{"formula": "KNaO", "sg": "Cmmm, orthorhombic", "xc": "r2SCAN meta-GGA", "energy of mixing from K2O and Na2O in the P42/mnm structure [meV/atom]": 16.03}
{"formula": "ordered K₀.₂₅Na₁.₇₅O", "sg": "Imm2, orthorhombic", "xc": "r2SCAN meta-GGA", "energy of mixing from K2O and Na2O in the P42/mnm structure [meV/atom]": 17.00}
{"formula": "ordered K₀.₅Na₁.₅O", "sg": "Imma, orthorhombic", "xc": "PBE0", "remark": "doubtful: it includes the strain energy of another functional's geometry", "energy of mixing from K2O and Na2O in the P42/mnm structure [meV/atom]": 26.40}